Calculated properties

Task: estimate the MACE-MPA-0 (machine-learned potential) result for a neutral C interstitial in SnSi6C7 (space group R3) (28-atom cell, from the pure elements).
Answer: ΔEf 3.84 eV